Relaxed structures from a DFT study of the reaction O-SiH(NMe2)2* + NH3 → O-Si(NH2)(NMe2)2* + H2 (co-reactant's ligand exchange; following O-H* + SiH(NMe2)3 → O-SiH(NMe2)2* + HNMe2; the grafted Si is bonded to one O of the surface) on α-cristobalite SiO2(101) with 4.9 single silanols per nm²

They can include metastable forms, forms that only their symmetry keeps from distorting, and reference structures, such as a clean host or a free molecule. Many lattices were held, and may come from another functional. Learned potentials proposed many of the starting structures, and made any amorphous part.

A slab (4 C, 28 H, 2 N, 64 O and 33 Si atoms), relaxed in r2SCAN+rVV10 with the first 40 atoms held:
131
Lattice="12.8567 0 0 -2.0524 12.6918 0 0 0 25" pbc="T T F"
H 7.08 2.814 6
H 3.353 5.987 6
H -0.375 9.16 6
H 8.755 12.333 6
H 1.73 0.184 6.474
H 10.859 3.357 6.474
H 7.132 6.53 6.474
H 3.405 9.703 6.474
O 5.86 1.102 7.332
O 2.133 4.275 7.332
O 11.262 7.448 7.332
O 7.535 10.621 7.332
Si 6.589 2.542 7.355
Si 2.862 5.715 7.355
Si -0.866 8.888 7.355
Si 8.264 12.061 7.355
Si 2.254 0.294 7.843
O 9.266 0.518 7.774
Si 11.383 3.467 7.843
O 5.539 3.691 7.774
Si 7.656 6.64 7.843
O 1.812 6.864 7.774
Si 3.929 9.813 7.843
O 10.942 10.037 7.774
O 0 2.816 7.898
O 9.129 5.989 7.898
O 5.402 9.162 7.898
O 1.675 12.335 7.898
Si 5.232 0.017 8.345
O 2.383 1.84 8.29
Si 1.505 3.19 8.345
O 11.512 5.013 8.29
Si 10.634 6.363 8.345
O 7.785 8.186 8.29
Si 6.907 9.536 8.345
O 4.058 11.358 8.29
O 7.806 2.577 8.414
O 4.078 5.75 8.414
O 0.351 8.923 8.414
O 9.48 12.096 8.414
Si 9.108 1.721 8.848
O 10.409 2.678 8.865
Si 5.377 4.888 8.855
O 6.679 5.846 8.867
Si 1.651 8.069 8.862
O 2.958 9.018 8.865
Si 10.777 11.238 8.852
O -0.774 12.19 8.867
O 5.281 0.653 9.822
O 1.537 3.833 9.823
O 10.658 7.004 9.825
O 6.904 10.162 9.833
O 8.93 1.149 10.347
O 5.179 4.286 10.344
O 10.537 10.674 10.346
O 1.46 7.55 10.385
Si 4.591 0.374 11.247
O 0.073 2.161 11.222
O 9.153 5.364 11.22
O 1.771 11.642 11.193
Si 0.865 3.575 11.261
Si 9.97 6.763 11.258
O 5.479 8.515 11.313
Si 6.258 9.936 11.293
O 3.55 1.576 11.549
O -0.146 4.789 11.595
O 8.97 7.983 11.595
O 5.252 11.153 11.633
Si 9.402 1.389 11.877
Si 5.636 4.487 11.886
Si 1.908 7.742 11.935
Si 11.05 10.869 11.869
O -0.334 10.244 12.028
O 7.12 3.902 12.146
O 10.864 0.768 12.151
O 9.527 2.959 12.237
O 5.725 6.053 12.249
O 3.376 7.123 12.181
O -1.677 12.433 12.264
O 5.735 0.41 12.393
Si 12.416 1.129 12.371
O 2.022 3.569 12.394
Si 8.661 4.316 12.362
O 11.122 6.749 12.395
Si 4.935 7.451 12.419
O 2.008 9.292 12.397
O 7.44 9.977 12.395
Si 1.181 10.687 12.378
Si 3.329 2.669 12.724
Si -0.401 5.901 12.746
O 8.33 0.639 12.821
O 4.604 3.665 12.833
Si 8.746 9.097 12.753
O 10.026 10.083 12.848
Si 5.04 12.294 12.761
O 0.849 6.921 12.851
O -0.194 1.829 13.827
O 8.889 5.002 13.827
O 1.27 11.531 13.754
O 5.162 8.04 13.914
H 3.154 0.907 14.07
H 0.72 1.789 14.147
O 3.002 1.869 14.109
H 9.802 4.975 14.151
O -0.744 5.153 14.154
H 6.076 8.213 14.184
O 8.396 8.365 14.166
O 4.866 11.601 14.199
H -0.419 4.25 14.26
H 8.706 7.459 14.283
H 1.95 11.342 14.503
H 5.937 1.545 14.552
H 3.46 9.201 15.014
H 1.761 9.232 15.52
C 6.172 1.794 15.588
H 6.98 2.538 15.578
C 2.771 9.569 15.777
N 2.806 11.041 15.832
Si 4.432 11.716 15.762
H 5.279 2.268 16.02
N 6.57 0.614 16.337
H 5.324 10.869 16.583
H 3.05 9.123 16.741
H 0.894 11.236 16.682
C 1.922 11.554 16.884
H 1.95 12.646 16.897
C 6.881 0.897 17.725
H 7.675 1.652 17.796
H 2.203 11.183 17.88
H 5.176 12.686 18.234
H 6.006 1.281 18.271

A slab (4 C, 29 H, 3 N, 64 O and 33 Si atoms), relaxed in r2SCAN+rVV10 with the first 40 atoms held:
133
Lattice="12.8567 0 0 -2.0524 12.6918 0 0 0 25" pbc="T T F"
H 7.08 2.814 6
H 3.353 5.987 6
H -0.375 9.16 6
H 8.755 12.333 6
H 1.73 0.184 6.474
H 10.859 3.357 6.474
H 7.132 6.53 6.474
H 3.405 9.703 6.474
O 5.86 1.102 7.332
O 2.133 4.275 7.332
O 11.262 7.448 7.332
O 7.535 10.621 7.332
Si 6.589 2.542 7.355
Si 2.862 5.715 7.355
Si -0.866 8.888 7.355
Si 8.264 12.061 7.355
Si 2.254 0.295 7.843
O 9.267 0.518 7.774
Si 11.383 3.467 7.843
O 5.539 3.691 7.774
Si 7.656 6.64 7.843
O 1.812 6.864 7.774
Si 3.929 9.813 7.843
O 10.941 10.037 7.774
O 0 2.816 7.898
O 9.129 5.989 7.898
O 5.402 9.162 7.898
O 1.675 12.335 7.898
Si 5.232 0.017 8.345
O 2.383 1.84 8.29
Si 1.505 3.19 8.345
O 11.512 5.013 8.29
Si 10.634 6.363 8.345
O 7.785 8.186 8.29
Si 6.907 9.536 8.345
O 4.058 11.358 8.29
O 7.806 2.577 8.414
O 4.078 5.75 8.414
O 0.351 8.923 8.414
O 9.481 12.096 8.414
Si 9.108 1.722 8.851
O 10.409 2.677 8.864
Si 5.377 4.892 8.857
O 6.681 5.847 8.865
Si 1.647 8.067 8.854
O 2.957 9.015 8.867
Si 10.778 11.239 8.851
O -0.773 12.191 8.866
O 5.265 0.647 9.826
O 1.538 3.836 9.822
O 10.676 7.011 9.817
O 6.928 10.124 9.848
O 10.551 10.675 10.346
O 8.932 1.165 10.357
O 5.18 4.33 10.362
O 1.409 7.52 10.356
O 0.091 2.153 11.218
O 9.158 5.371 11.196
Si 9.974 6.771 11.241
O 1.765 11.658 11.241
Si 4.596 0.386 11.266
Si 0.867 3.575 11.26
Si 6.276 9.941 11.311
O 5.444 8.553 11.379
O 3.564 1.592 11.577
O -0.161 4.775 11.593
O 8.973 7.995 11.552
O 5.311 11.208 11.578
Si 9.407 1.41 11.886
Si 5.636 4.535 11.905
Si 1.891 7.694 11.892
Si 11.059 10.869 11.872
O -0.327 10.24 12.042
O 7.12 3.942 12.146
O 3.354 7.041 12.066
O 10.871 0.788 12.154
O 9.524 2.981 12.25
O 5.727 6.096 12.311
O 2.024 9.245 12.34
O -1.671 12.432 12.268
O 5.755 0.429 12.394
Si 12.428 1.131 12.372
O 2.022 3.583 12.394
Si 8.663 4.343 12.354
O 11.119 6.752 12.384
Si 4.868 7.463 12.435
O 7.437 9.935 12.442
Si 1.201 10.643 12.384
Si 3.338 2.7 12.737
Si -0.416 5.891 12.74
Si 5.06 12.307 12.74
O 8.344 0.659 12.84
O 4.601 3.707 12.841
O 0.845 6.899 12.843
Si 8.772 9.067 12.754
O 10.021 10.093 12.841
O -0.183 1.835 13.826
O 8.891 5.066 13.804
O 1.361 11.384 13.816
O 4.868 8.041 13.949
H 0.731 1.803 14.148
O 3.003 1.931 14.139
H 9.801 5.038 14.138
H 8.633 7.311 14.13
O 4.88 11.554 14.133
H 3.239 0.992 14.176
O -0.768 5.15 14.15
O 8.573 8.276 14.157
H -0.446 4.247 14.261
H 5.556 8.623 14.318
H 1.978 10.945 14.477
H 3.191 9.21 15.001
H 5.441 0.758 15.208
H 7.302 11.388 15.326
N 3.111 10.092 15.504
Si 4.592 10.993 15.626
H 8 9.845 15.842
N 5.91 9.973 16.035
C 7.236 10.592 16.072
C 5.767 0.84 16.247
H 6.42 1.721 16.319
H 2.615 9.937 16.374
H 6.555 8.082 16.675
N 4.411 12.326 16.661
H 4.877 1.029 16.865
H 4.819 8.371 16.851
C 5.803 8.836 16.937
H 7.461 11.025 17.059
H 5.968 9.115 17.99
C 4.883 12.365 18.027
H 7.637 0.506 18.181
H 5.403 11.439 18.28
H 4.056 12.494 18.741

A slab (4 C, 29 H, 3 N, 64 O and 33 Si atoms), relaxed in r2SCAN+rVV10 with the first 40 atoms held:
133
Lattice="12.8567 0 0 -2.0524 12.6918 0 0 0 25" pbc="T T F"
H 7.08 2.814 6
H 3.353 5.987 6
H -0.375 9.16 6
H 8.755 12.333 6
H 1.73 0.184 6.474
H 10.859 3.357 6.474
H 7.132 6.53 6.474
H 3.405 9.703 6.474
O 5.86 1.102 7.332
O 2.133 4.275 7.332
O 11.262 7.448 7.332
O 7.535 10.621 7.332
Si 6.589 2.542 7.355
Si 2.862 5.715 7.355
Si -0.866 8.888 7.355
Si 8.264 12.061 7.355
Si 2.254 0.295 7.843
O 9.267 0.518 7.774
Si 11.383 3.467 7.843
O 5.539 3.691 7.774
Si 7.656 6.64 7.843
O 1.812 6.864 7.774
Si 3.929 9.813 7.843
O 10.941 10.037 7.774
O 0 2.816 7.898
O 9.129 5.989 7.898
O 5.402 9.162 7.898
O 1.675 12.335 7.898
Si 5.232 0.017 8.345
O 2.383 1.84 8.29
Si 1.505 3.19 8.345
O 11.512 5.013 8.29
Si 10.634 6.363 8.345
O 7.785 8.186 8.29
Si 6.907 9.536 8.345
O 4.058 11.358 8.29
O 7.806 2.577 8.414
O 4.078 5.75 8.414
O 0.351 8.923 8.414
O 9.481 12.096 8.414
Si 9.107 1.721 8.849
O 10.408 2.678 8.864
Si 5.377 4.888 8.854
O 6.679 5.847 8.866
Si 1.652 8.069 8.862
O 2.959 9.018 8.865
Si 10.777 11.238 8.851
O -0.774 12.19 8.867
O 5.273 0.663 9.816
O 1.534 3.831 9.825
O 10.658 7.005 9.824
O 6.906 10.159 9.833
O 8.927 1.15 10.348
O 5.18 4.286 10.343
O 10.539 10.672 10.345
O 1.467 7.546 10.384
Si 4.581 0.393 11.242
O 0.061 2.171 11.228
O 9.147 5.369 11.22
O 1.758 11.662 11.191
Si 0.86 3.582 11.263
Si 9.965 6.768 11.256
O 5.462 8.532 11.319
Si 6.248 9.949 11.29
O 3.542 1.596 11.542
O -0.147 4.802 11.592
O 8.965 7.99 11.589
O 5.25 11.176 11.608
Si 9.394 1.391 11.88
Si 5.632 4.497 11.885
Si 1.905 7.752 11.935
Si 11.047 10.874 11.869
O -0.337 10.252 12.037
O 10.856 0.772 12.157
O 9.519 2.963 12.236
O 7.114 3.912 12.152
O 5.721 6.066 12.237
O 3.37 7.132 12.204
O -1.684 12.439 12.258
O 5.732 0.438 12.377
Si 12.408 1.134 12.374
O 2.013 3.575 12.401
Si 8.657 4.321 12.363
O 11.114 6.756 12.396
Si 4.932 7.462 12.423
O 2.007 9.305 12.379
O 7.429 9.982 12.397
Si 1.18 10.701 12.377
Si 3.326 2.68 12.726
Si -0.406 5.912 12.744
Si 8.739 9.104 12.745
Si 5.024 12.304 12.749
O 8.323 0.641 12.825
O 4.595 3.684 12.832
O 10.017 10.09 12.846
O 0.839 6.938 12.85
O -0.199 1.827 13.833
O 8.891 5.011 13.826
O 1.288 11.534 13.756
O 5.18 8.044 13.921
H 3.181 0.919 14.079
O 3.012 1.878 14.111
H 9.805 4.982 14.147
H 0.715 1.784 14.153
O -0.748 5.164 14.153
H 6.099 8.246 14.153
O 8.39 8.366 14.159
O 4.82 11.594 14.167
H -0.411 4.267 14.267
H 8.696 7.457 14.266
H 1.962 11.304 14.507
H 6.138 1.438 14.614
H 3.318 9.056 14.985
H 1.62 9.205 15.476
C 6.312 1.634 15.672
H 7.13 2.363 15.748
C 2.65 9.467 15.745
N 2.791 10.93 15.813
Si 4.442 11.548 15.751
H 5.402 2.108 16.069
N 6.635 0.417 16.4
H 5.236 9.485 16.586
N 5.417 10.476 16.642
H 2.878 8.995 16.711
H 6.412 10.645 16.69
H 0.891 11.216 16.665
C 1.933 11.488 16.865
H 2.01 12.577 16.872
C 6.795 0.656 17.823
H 2.202 11.11 17.861
H 7.608 1.372 18.003
H 5.881 1.077 18.268
H 4.983 12.418 18.341

A slab (4 C, 29 H, 3 N, 64 O and 33 Si atoms), relaxed in r2SCAN+rVV10 with the first 40 atoms held:
133
Lattice="12.8567 0 0 -2.0524 12.6918 0 0 0 25" pbc="T T F"
H 7.08 2.814 6
H 3.353 5.987 6
H -0.375 9.16 6
H 8.755 12.333 6
H 1.73 0.184 6.474
H 10.859 3.357 6.474
H 7.132 6.53 6.474
H 3.405 9.703 6.474
O 5.86 1.102 7.332
O 2.133 4.275 7.332
O 11.262 7.448 7.332
O 7.535 10.621 7.332
Si 6.589 2.542 7.355
Si 2.862 5.715 7.355
Si -0.866 8.888 7.355
Si 8.264 12.061 7.355
Si 2.254 0.295 7.843
O 9.267 0.518 7.774
Si 11.383 3.467 7.843
O 5.539 3.691 7.774
Si 7.656 6.64 7.843
O 1.812 6.864 7.774
Si 3.929 9.813 7.843
O 10.941 10.037 7.774
O 0 2.816 7.898
O 9.129 5.989 7.898
O 5.402 9.162 7.898
O 1.675 12.335 7.898
Si 5.232 0.017 8.345
O 2.383 1.84 8.29
Si 1.505 3.19 8.345
O 11.512 5.013 8.29
Si 10.634 6.363 8.345
O 7.785 8.186 8.29
Si 6.907 9.536 8.345
O 4.058 11.358 8.29
O 7.806 2.577 8.414
O 4.078 5.75 8.414
O 0.351 8.923 8.414
O 9.481 12.096 8.414
Si 9.106 1.721 8.849
O 10.409 2.676 8.865
Si 5.378 4.889 8.852
O 6.679 5.847 8.866
Si 1.652 8.069 8.863
O 2.958 9.018 8.865
Si 10.777 11.239 8.851
O -0.773 12.19 8.867
O 5.28 0.657 9.819
O 1.537 3.823 9.83
O 10.66 7.007 9.823
O 6.905 10.163 9.832
O 8.92 1.152 10.349
O 5.181 4.281 10.338
O 10.536 10.676 10.346
O 1.463 7.551 10.386
Si 4.59 0.388 11.245
O 0.061 2.161 11.23
O 9.163 5.36 11.217
O 1.773 11.653 11.203
Si 0.864 3.569 11.269
Si 9.972 6.764 11.256
O 5.464 8.535 11.315
Si 6.251 9.952 11.291
O 3.542 1.587 11.534
O -0.139 4.789 11.603
O 8.968 7.98 11.592
O 5.252 11.178 11.616
Si 9.391 1.385 11.88
Si 5.643 4.497 11.875
Si 1.911 7.745 11.936
Si 11.048 10.869 11.869
O -0.334 10.249 12.026
O 10.853 0.756 12.142
O 7.123 3.91 12.139
O 9.525 2.954 12.243
O 5.734 6.067 12.221
O 3.378 7.125 12.186
O -1.682 12.433 12.27
O 5.731 0.444 12.389
Si 12.401 1.123 12.371
O 2.013 3.548 12.412
Si 8.665 4.316 12.361
O 11.126 6.755 12.391
Si 4.938 7.459 12.416
O 2.009 9.296 12.394
O 7.436 9.98 12.393
Si 1.181 10.689 12.378
Si 3.344 2.673 12.719
Si -0.399 5.907 12.747
Si 8.741 9.097 12.746
O 8.329 0.633 12.833
O 4.602 3.688 12.822
O 10.022 10.082 12.845
Si 5.023 12.303 12.761
O 0.851 6.927 12.853
O -0.231 1.82 13.834
O 8.894 5.012 13.821
O 1.256 11.528 13.761
O 5.178 8.027 13.916
H 3.157 0.894 14.045
O 3.102 1.865 14.117
H 0.669 1.764 14.184
H 9.805 4.979 14.15
O -0.746 5.168 14.159
H 6.091 8.217 14.173
O 8.396 8.362 14.16
O 4.803 11.575 14.175
H -0.415 4.268 14.274
H 8.698 7.451 14.266
H 1.925 11.347 14.509
H 5.396 1.457 14.97
H 3.633 9.33 15.063
H 1.91 9.226 15.47
N 5.985 0.989 15.644
H 8.936 0.065 15.706
Si 4.264 12.02 15.662
C 2.879 9.627 15.793
N 2.804 11.09 15.89
H 7.436 11.162 16.248
H 6.196 1.573 16.435
C 6.838 12.041 16.531
H 0.829 11.148 16.61
H 3.125 9.165 16.759
N 5.458 11.68 16.82
C 1.822 11.523 16.886
H 1.784 12.613 16.92
H 7.309 12.505 17.408
H 5.818 9.78 17.696
C 5.33 10.743 17.915
H 2.055 11.144 17.891
H 4.28 10.548 18.139
H 5.794 11.148 18.825

A slab (4 C, 29 H, 3 N, 64 O and 33 Si atoms), relaxed in r2SCAN+rVV10 with the first 40 atoms held:
133
Lattice="12.8567 0 0 -2.0524 12.6918 0 0 0 25" pbc="T T F"
H 7.08 2.814 6
H 3.353 5.987 6
H -0.375 9.16 6
H 8.755 12.333 6
H 1.73 0.184 6.474
H 10.859 3.357 6.474
H 7.132 6.53 6.474
H 3.405 9.703 6.474
O 5.86 1.102 7.332
O 2.133 4.275 7.332
O 11.262 7.448 7.332
O 7.535 10.621 7.332
Si 6.589 2.542 7.355
Si 2.862 5.715 7.355
Si -0.866 8.888 7.355
Si 8.264 12.061 7.355
Si 2.254 0.294 7.843
O 9.266 0.518 7.774
Si 11.383 3.467 7.843
O 5.539 3.691 7.774
Si 7.656 6.64 7.843
O 1.812 6.864 7.774
Si 3.929 9.813 7.843
O 10.942 10.037 7.774
O 0 2.816 7.898
O 9.129 5.989 7.898
O 5.402 9.162 7.898
O 1.675 12.335 7.898
Si 5.232 0.017 8.345
O 2.383 1.84 8.29
Si 1.505 3.19 8.345
O 11.512 5.013 8.29
Si 10.634 6.363 8.345
O 7.785 8.186 8.29
Si 6.907 9.536 8.345
O 4.058 11.358 8.29
O 7.806 2.577 8.414
O 4.078 5.75 8.414
O 0.351 8.923 8.414
O 9.48 12.096 8.414
Si 9.109 1.723 8.847
O 10.41 2.678 8.864
Si 5.377 4.89 8.856
O 6.679 5.849 8.866
Si 1.644 8.066 8.852
O 2.957 9.012 8.87
Si 10.782 11.239 8.852
O -0.772 12.194 8.867
O 5.276 0.649 9.826
O 1.555 3.841 9.818
O 10.658 7.023 9.818
O 6.906 10.118 9.854
O 8.948 1.152 10.35
O 5.194 4.293 10.347
O 1.37 7.514 10.343
O 10.588 10.672 10.353
O 0.129 2.141 11.205
O 9.191 5.377 11.222
Si 4.634 0.371 11.275
Si 0.898 3.566 11.258
Si 10.005 6.776 11.267
Si 6.31 9.938 11.345
O 1.854 11.617 11.255
O 5.507 8.544 11.472
O 3.572 1.546 11.603
O -0.14 4.75 11.604
O 9.006 7.985 11.646
O 5.327 11.187 11.653
Si 9.458 1.408 11.865
Si 5.675 4.494 11.883
O 3.399 6.975 11.892
Si 1.937 7.644 11.853
Si -1.73 10.871 11.869
O -0.258 10.24 12.044
O 10.915 0.767 12.128
O 7.161 3.896 12.114
O 9.586 2.977 12.22
O 5.771 6.053 12.274
O 2.091 9.189 12.322
O -1.606 12.435 12.261
O 5.797 0.446 12.397
Si 12.469 1.12 12.359
O 2.058 3.569 12.388
Si 8.695 4.321 12.352
O 11.182 6.757 12.377
Si 4.872 7.392 12.43
O 7.517 10.002 12.423
Si 1.282 10.589 12.38
Si 3.367 2.683 12.74
Si -0.369 5.878 12.745
O 8.395 0.678 12.836
O 4.647 3.666 12.828
O 0.917 6.855 12.841
Si 8.825 9.119 12.791
Si 5.102 12.338 12.765
O 10.102 10.107 12.857
O -0.157 1.823 13.816
O 8.895 4.998 13.824
O 1.435 11.308 13.829
O 4.748 7.809 13.966
H 0.759 1.8 14.136
H 9.81 5.019 14.145
H 3.313 1.027 14.232
O 3.021 1.946 14.158
O -0.733 5.153 14.16
O 4.935 11.687 14.214
H -0.417 4.247 14.273
H 8.532 7.482 14.28
O 8.601 8.444 14.253
H 2.152 11.034 14.449
H 5.185 8.537 14.486
H 8.065 0.979 15.324
H 6.658 9.748 15.43
H 3.24 8.624 15.539
N 5.684 9.648 15.705
Si 4.754 11.116 15.713
H 1.612 9.212 15.885
N 3.117 10.674 16.059
C 2.665 9.286 16.184
C 8.015 0.866 16.406
H 5.652 9.068 16.535
H 1.234 11.532 16.453
H 2.618 12.613 16.725
H 9.046 0.843 16.792
H 7.525 1.757 16.822
C 2.264 11.585 16.824
N 5.235 12.357 16.77
H 2.735 8.931 17.224
H 2.248 11.327 17.892
C 5.162 12.15 18.202
H 4.633 11.221 18.437
H 6.675 0.28 18.695
H 6.163 12.089 18.654

A slab (4 C, 29 H, 3 N, 64 O and 33 Si atoms), relaxed in r2SCAN+rVV10 with the first 40 atoms held:
133
Lattice="12.8567 0 0 -2.0524 12.6918 0 0 0 25" pbc="T T F"
H 7.08 2.814 6
H 3.353 5.987 6
H -0.375 9.16 6
H 8.755 12.333 6
H 1.73 0.184 6.474
H 10.859 3.357 6.474
H 7.132 6.53 6.474
H 3.405 9.703 6.474
O 5.86 1.102 7.332
O 2.133 4.275 7.332
O 11.262 7.448 7.332
O 7.535 10.621 7.332
Si 6.589 2.542 7.355
Si 2.862 5.715 7.355
Si -0.866 8.888 7.355
Si 8.264 12.061 7.355
Si 2.254 0.294 7.843
O 9.266 0.518 7.774
Si 11.383 3.467 7.843
O 5.539 3.691 7.774
Si 7.656 6.64 7.843
O 1.812 6.864 7.774
Si 3.929 9.813 7.843
O 10.942 10.037 7.774
O 0 2.816 7.898
O 9.129 5.989 7.898
O 5.402 9.162 7.898
O 1.675 12.335 7.898
Si 5.232 0.017 8.345
O 2.383 1.84 8.29
Si 1.505 3.19 8.345
O 11.512 5.013 8.29
Si 10.634 6.363 8.345
O 7.785 8.186 8.29
Si 6.907 9.536 8.345
O 4.058 11.358 8.29
O 7.806 2.577 8.414
O 4.078 5.75 8.414
O 0.351 8.923 8.414
O 9.48 12.096 8.414
Si 9.109 1.723 8.847
O 10.41 2.678 8.865
Si 5.377 4.89 8.856
O 6.679 5.848 8.866
Si 1.645 8.066 8.852
O 2.957 9.012 8.869
Si 10.782 11.239 8.852
O -0.772 12.194 8.867
O 5.278 0.651 9.825
O 1.554 3.841 9.819
O 10.659 7.019 9.819
O 6.901 10.119 9.855
O 8.946 1.153 10.35
O 5.19 4.288 10.344
O 1.376 7.52 10.347
O 10.586 10.674 10.353
O 0.121 2.144 11.204
O 9.18 5.379 11.221
O 1.853 11.616 11.247
Si 4.63 0.371 11.27
Si 0.895 3.567 11.258
Si 10.001 6.775 11.266
Si 6.307 9.938 11.346
O 5.503 8.544 11.471
O 3.566 1.544 11.597
O -0.141 4.753 11.603
O 9.005 7.989 11.639
O 5.324 11.185 11.663
Si 9.453 1.41 11.865
Si 5.671 4.488 11.88
O 3.396 6.982 11.912
Si 1.934 7.651 11.86
Si -1.733 10.874 11.869
O -0.261 10.244 12.043
O 10.91 0.769 12.128
O 7.155 3.889 12.112
O 9.584 2.981 12.217
Si 8.688 4.321 12.35
O 5.77 6.048 12.261
O 2.086 9.195 12.334
O -1.611 12.438 12.262
O 5.791 0.448 12.394
Si 12.463 1.123 12.358
O 2.052 3.564 12.39
O 11.173 6.751 12.382
Si 4.877 7.39 12.431
O 7.514 10 12.425
Si 1.279 10.597 12.379
Si 3.362 2.678 12.738
Si -0.372 5.879 12.746
O 8.389 0.684 12.837
O 4.641 3.663 12.825
O 0.909 6.861 12.841
Si 8.824 9.118 12.789
Si 5.096 12.343 12.767
O 10.099 10.108 12.856
O -0.164 1.828 13.815
O 8.885 4.998 13.823
O 1.431 11.333 13.819
O 4.785 7.795 13.972
H 0.751 1.801 14.137
H 9.797 5.014 14.148
H 3.297 1.007 14.211
O 3.022 1.933 14.153
O -0.726 5.148 14.161
O 8.603 8.436 14.248
O 4.923 11.703 14.222
H -0.422 4.237 14.261
H 8.546 7.473 14.273
H 5.202 8.539 14.483
H 2.138 11.056 14.454
H 7.911 1.052 15.37
H 3.215 8.634 15.418
H 6.643 9.762 15.472
N 5.661 9.655 15.714
Si 4.724 11.117 15.712
H 1.586 9.197 15.802
N 3.082 10.661 16.026
C 2.64 9.265 16.095
C 7.899 0.9 16.449
H 5.602 9.059 16.531
H 1.192 11.478 16.471
H 8.939 0.916 16.805
C 2.224 11.528 16.836
N 5.187 12.346 16.79
H 2.565 12.563 16.779
H 7.377 1.751 16.908
H 2.723 8.865 17.117
H 2.22 11.222 17.892
C 5.146 12.094 18.216
H 4.659 11.137 18.429
H 6.633 0.185 18.743
H 6.155 12.06 18.651
